Calculated properties

RPA@r2SCAN predicts that ZnCdC2N4 (space group P2/m) has a ΔE_mix vs. R-3m CdCN2 and R-3m ZnCN2 of 13.53 meV per atom.